- C40 TaSi2 (P6222): GGA-PBE formation energy from the elements -0.47 eV/atom; vs experimental value: formation enthalpy = -28.466 kcal/mol (298 K)
- trigonal GdSc4In3O12 (gadolinium scandium indium oxide) (P3m1): MACE-MPA-0 (machine-learned potential) formation energy from the elements -2.79 eV/atom